When the (01-12) surface of CuZrS2 in P3m1 is calculated with r²SCAN, the surface energy is 0.4 J/m2.
We ran r²SCAN on Ba6RuNb9O30 in No. 35 and found that its formation energy is -3.0 eV/atom.